Calculated properties

pristine Ir(111), Nb atom (bonded to 5 Cl, and to 3 Ir of the surface) of intact adsorbed NbCl5, coverage 0.98 × 10¹⁴ cm⁻² by r2SCAN ΔSCF on r2SCAN+rVV10 geometries (remark: its lab check passed, but had no case like this; its calibration, in a metal, may not carry over; less sure for a transition metal in a compound) => EB(Nb 3d5/2) (EF = 0, calibrated to one experimental line) 204.83 eV